{"formula": "YMnFeSi2", "sg": "F222", "case": "atomic ordering with F222 symmetry", "xc": "PBEsol", "ΔH_f [eV/atom]": -0.70}
{"formula": "Co4CuAl5", "sg": "P4/mmm", "xc": "PBEsol", "remark": "without LO-TO splitting", "highest-frequency Γ mode without LO–TO splitting [cm⁻¹]": 414}
{"formula": "TiGeO4", "sg": "I-4m2", "xc": "RPA@r²SCAN", "ΔE relative to the C2/m ordered structure (25% unlike pairs) [meV per atom]": 9.283}
{"formula": "La2Pd4Al3Si", "sg": "P-4m2", "xc": "PBEsol", "ΔH_f [eV/atom]": -0.87}
{"formula": "C12H16HgN2S8", "sg": "C2/m", "xc": "PET-OMAD-S+D3(BJ) (machine-learned potential)", "ΔH_f [eV/atom]": 0.00}
{"formula": "Cu2CdSiSe4", "sg": "Ama2", "xc": "MACE-MPA-0 (machine-learned potential)", "ΔH_f [eV/atom]": -0.28}
{"formula": "NbSnPtTe6", "sg": "R3", "xc": "HISS+SOC", "computed band gap E_g [eV]": 0.00}
{"formula": "PdTeO3", "sg": "P2_1/m", "case": "-1% biaxial strain parallel to (001)", "xc": "rev-vdW-DF2", "cell volume per atom [Å^3/atom]": 14.9}